First-principles data

Rh (Fm-3m), in compression along [100], other stresses relaxed
functional: DFT (r2SCAN)
interatomic distance of the Rh-Rh neighbours stretched most by the load at 0% strain in compression: 2.687 angstrom
interatomic distance of the Rh-Rh neighbours stretched most by the load at 0.8% strain in compression: 2.694 angstrom
interatomic distance of the Rh-Rh neighbours stretched most by the load at 2% strain in compression: 2.704 angstrom
interatomic distance of the Rh-Rh neighbours stretched most by the load at 4% strain in compression: 2.724 angstrom
interatomic distance of the Rh-Rh neighbours stretched most by the load at 6% strain in compression: 2.746 angstrom
interatomic distance of the Rh-Rh neighbours stretched most by the load at 8% strain in compression: 2.771 angstrom